Calculated properties

Compound, Space group, System, experimental value, Functional, Theoretical electronic band gap [eV]
B6 Y1, Pm-3m, +2% biaxial strain in the (110) plane, -, HSE06, 0.00
Al3Ag2Cu2, I4mm, -, -, r2SCAN, 0.00
PbTe, Pm-3m, at 4.5 GPa, "PbTe (phase not stated) at ambient pressure: band gap = 0.29 eV (300 K, thermal band gap)", HSE06, 0.00
C20H10N4S2, P-1, at 2 GPa, -, B3LYP, 1.39
Pb2Cd4Se3Te3, Cm, at 4.5 GPa, -, GW (G0W0@r2SCAN), 1.21
SnMoS2Se2, P-3m1, -, -, LDA (VWN), 0.00
Cd1 Pb5 Se3 Te3, P3m1, -, -, HSE06, 0.99
Hg3 Mg3 Se5 Te1, C2/m, -, -, HSE06, 0.00